{"formula": "ferroelectric orthorhombic HfO2", "case": "F replacing O, 3-coordinate O site, mean O–Hf bond length 2.10 Å, spin-only moments 1 μB (charge 0) and 0 μB (charge -1), charge 0 in a higher-lying local minimum", "xc": "HSE06 + one-dimensional multiphonon theory", "remark": "one charge is never the lowest (negative U); near or past the s-wave limit, so it only shows fast capture; such values missed their lab check badly, and real capture can be far faster", "direct non-radiative multiphonon capture cross-section for electrons at 300 K, defect initially in charge state 0 [cm²]": 1.3e-14, "direct non-radiative multiphonon capture cross-section for electrons at 150 K, defect initially in charge state 0 [cm²]": 1.7e-14, "direct non-radiative multiphonon capture cross-section for electrons at 450 K, defect initially in charge state 0 [cm²]": 1.1e-14, "electron trapping coefficient at 300 K via direct multiphonon emission, trap charge state 0 prior to capture [cm³/s]": 1.1e-07, "local Arrhenius activation energy of the electron-capture cross-section σn at about 300 K, trap charge 0 before capture [eV]": -0.01}
{"formula": "alpha-Al2O3", "sg": "R-3c", "case": "Cd on Al's site, in its lowest form at each charge", "xc": "r2SCAN", "remark": "the supercell may bias an open shell's anisotropy; not checked against measurements", "lowest eigenvalue of the elastic dipole tensor in charge state 0 (positive for lattice expansion) [eV]": 14.5, "middle principal value of the elastic dipole tensor Pij at q = 0 (positive = expands the crystal) [eV]": 18.2, "largest eigenvalue of the defect force-dipole tensor at charge 0 (positive when the defect expands the lattice) [eV]": 20.9}
{"formula": "homogeneous gas reaction in which TiF4 and Si2H6 swap ligands to yield TiHF3 and SiH3SiH2F", "xc": "transition-state theory with Eckart tunneling on r²SCAN-D4//ωB97X-D3(BJ)", "remark": "not checked against measurements", "log10 k at 100 °C (high-pressure limit, k in cm³ molecule⁻¹ s⁻¹)": -28.4, "log10 k at 200 °C (high-pressure limit, k in cm³ molecule⁻¹ s⁻¹)": -25.3, "log10 k at 300 °C (high-pressure limit, k in cm³ molecule⁻¹ s⁻¹)": -23.2, "log10 k at 400 °C (high-pressure limit, k in cm³ molecule⁻¹ s⁻¹)": -21.7}
{"formula": "Si(001)-(2×1) surface terminated with hydrogen except at the reaction site", "case": "band of the antisymmetric deformation of SiH3 bonded to Si (2 modes per cell) at the reacting site after the step Si2H6(g) → Si2H5* + H* (at the two atoms of one dimer (bare Si and bare Ge)), supercell cross-section 2.4 nm²", "xc": "PBEsol", "remark": "not checked against measurements; the product may have lower forms; rough, from few k-points", "absolute IR intensity A per cell (E ∥ surface, both directions summed) [km/mol]": 93}